DFT results

Formula & System & Method & Mean surface-adsorbate C-Cu bond length [Å] & Mean surface-adsorbate S-Cu bond length [Å] & Mean Bader (QTAIM) charge of a molecule's largest adsorbed fragment [e] & Supercell dipole moment change from the uninhibited surface, positive when the positive end points to the vacuum [e Å] \\
\hline
bare Cu(111) & inhibitor layer of thiophene (bound by thiophene → C4H3S* + ½ H2), 1.48 nm² cell, 0.7 molecules per nm² & r2SCAN+rVV10 & 2.18 & 2.40 & -0.41 & 0.42 \\